DFT results

- N2H4 on EtCp-precovered Ir(111) (1.9 EtCp/nm²), supercell area of 1.61 nm²: rev-vdW-DF2 Bader net charge Q_ads 0.19 e, adsorption-induced work function change -0.04 eV, highest-frequency harmonic mode of the adsorbate 3370 cm⁻¹
- atomic hydrogen on the Si-terminated (011) surface of IrSi (lattice axes b < a < c), precovered with 8.9 CH3 per nm², supercell area of 1.57 nm²: rev-vdW-DF2 (remark: the layer has a lower arrangement that the search missed) Bader net charge Q_ads -0.09 e, adsorption-induced work function change -0.03 eV, highest-frequency harmonic mode of the adsorbate 2146 cm⁻¹
- RhH(PF3)4 adsorbed on Rh(111) precovered with 7.6 O per nm², 1.57 nm² cell: rev-vdW-DF2 (remark: an adsorbed state may be short-lived; it may split as it lands; the layer has a lower arrangement that the search missed; the search may have missed a lower arrangement of the layer) Bader net charge Q_ads -0.02 e, adsorption-induced work function change -0.10 eV, highest-frequency harmonic mode of the adsorbate 2015 cm⁻¹
- MoCl5 on Ge(100)-(2×1) with each dimer atom capped by a single Cl, undissociated, 0.78 molecules/nm²: r2SCAN+rVV10 sum of the net atomic Bader charges over the adsorbate 0.00 e, VL shift upon adsorption 0.16 eV, modulus of the adsorbate's Hirshfeld-projected spin magnetic moment 1.00 μB
- SiCl4 on Si-terminated tetragonal MoSi2(112) with 8.1 preadsorbed Cl atoms per nm², supercell area of 1.24 nm²: rev-vdW-DF2 (remark: the surface itself rearranges; the layer has a lower arrangement that the search missed; may include a further rebuilding of the surface) Bader net charge Q_ads 0.01 e, adsorption-induced work function change -0.07 eV, highest-frequency harmonic mode of the adsorbate 593 cm⁻¹
- atomic H on RuSi(110) (CsCl structure, Ru/Si termination) precovered with 7.2 Cl nm⁻², supercell area of 0.97 nm²: rev-vdW-DF2 Bader net charge Q_ads -0.21 e, adsorption-induced work function change -0.06 eV, highest-frequency harmonic mode of the adsorbate 1719 cm⁻¹
- adsorption structure of Mo(CO)6 on bare, non-hydroxylated m-HfO2(001), undissociated, 0.95 molecules/nm²: r2SCAN+rVV10 (remark: the surface is metastable, as it has a lower form; a bond of the surface opens) sum of the net atomic Bader charges over the adsorbate -0.14 e, VL shift upon adsorption 0.38 eV
- N2 on unpassivated In0.5Ga0.5As(110), undissociated, 0.69 molecules/nm²: r2SCAN+rVV10 (remark: the alloy is an ordered stand-in) sum of the net atomic Bader charges over the adsorbate -0.02 e, VL shift upon adsorption -0.10 eV
- chd adsorbed on Mo(110) precovered with 2.3 acac per nm², 1.75 nm² cell, acac: acetylacetonate, chd: 1,3-cyclohexadiene: rev-vdW-DF2 (remark: the layer has a lower arrangement that the search missed) Bader net charge Q_ads -0.90 e, adsorption-induced work function change -0.35 eV, highest-frequency harmonic mode of the adsorbate 3073 cm⁻¹
- atomic F adsorbed on Al-terminated γ-TiAl(110) precovered with 21.2 F per nm², supercell area of 1.37 nm²: rev-vdW-DF2 (remark: the surface itself rearranges; an adsorbed state may be short-lived; the layer has a lower arrangement that the search missed; may include a further rebuilding of the surface; the layer is metastable) Bader net charge Q_ads -0.88 e, adsorption-induced work function change -0.46 eV, highest-frequency harmonic mode of the adsorbate 451 cm⁻¹
- adsorbed SiH3SiHSiH3 on the silicon-terminated (10-12) surface of TaSi2 already bearing 7.9 CH3O per square nanometer, supercell area of 1.53 nm²: rev-vdW-DF2 (remark: the surface itself rearranges; the layer rearranges into a lower form than its reference; the layer has a lower arrangement that the search missed; the search may have missed a lower arrangement of the layer; may include a further rebuilding of the surface) Bader net charge Q_ads -0.70 e, adsorption-induced work function change 0.37 eV, highest-frequency harmonic mode of the adsorbate 2126 cm⁻¹
- CH2CCH adsorbed on Pt(111): rev-vdW-DF2 Bader net charge Q_ads -0.07 e, adsorption-induced work function change at a coverage of one adsorbate per 1.29 nm² -0.57 eV, highest-frequency harmonic mode of the adsorbate 3048 cm⁻¹
- CHCN adsorbed on the Al/Ru termination of RuAl(110): rev-vdW-DF2 Bader net charge Q_ads -1.35 e, adsorption-induced work function change at a coverage of one adsorbate per 1.01 nm² -0.09 eV, highest-frequency harmonic mode of the adsorbate 2980 cm⁻¹
- hexafluoroacetylacetone (enol) adsorbed on a free monolayer of WS2, coverage 0.72 per nm², intact: r2SCAN+rVV10 sum of the net atomic Bader charges over the adsorbate -0.05 e, VL shift upon adsorption 0.03 eV
- chlorine atom adsorbed on Al/Ni-terminated NiAl (110) at a CH3CH(CH2)CH3 precoverage of 3.2 per nm², supercell area of 0.94 nm²: rev-vdW-DF2 Bader net charge Q_ads -0.74 e, adsorption-induced work function change 0.02 eV, highest-frequency harmonic mode of the adsorbate 226 cm⁻¹
- N2H4 on a fluorinated rutile TiO2(110) slab with 5.2 terminal and 5.2 bridging F per square nanometre, undissociated, 0.87 molecules/nm²: r2SCAN+rVV10 (remark: the surface is metastable, as it has a lower form) sum of the net atomic Bader charges over the adsorbate 0.36 e, VL shift upon adsorption -0.75 eV